r²SCAN predicts that Y on the Mg site (Y(Mg)) in cubic magnesium germanide (1/32 substitution) has an a-axis length of 6.392 Å, a mean dopant-site bond length (CN = 4) of 2.811 Å and a relative change in volume per atom of 1.205 %.
r2SCAN-L predicts that a neutral vacant Si site (Va(Si)) (site 2 of 5) in Si5C in P-3m1 (36-atom supercell, Si-rich conditions) (remark: doubtful: it includes the strain energy of another functional's geometry) has an energy of formation of 2.47 eV.
optB88-vdW gives SrPd2SnAs in Fmm2 a calculated VBM–CBM gap of 0.00 eV.
HSEsol predicts that Mg2PtPd3 (010) in Cmmm (6.1 Å thick film) has a DOS near E_F (about ±0.2 eV) of 0.438 states/eV per atom.
PBEsol predicts that MgIn6Sn2 (11-20) in P-3m1 (10.3 Å thick film) has a workfunction of 3.82 eV.
LDA predicts that a free-standing 2D crystal of Zr4SnSe10 has a calculated width of the largest electronic gap close to E_F of 0.313 eV and a calculated HOMO-LUMO gap of 0.313 eV.
PBEsol gives Pb6Se3STe2 in C2 a formation energy referenced to the Immm phases of Pb3S2Te and Pb3Se2Te of 1.078 meV per atom.
r²SCAN predicts that the (100) surface of CaMgGa2Al in I-4m2 (4.2 Å film) has an average distance from each atom to its closest neighbor of 2.678 Å, a film thickness t from the outermost nuclear positions of 3.414 Å and a separation of the closest pair of atoms of 2.524 Å.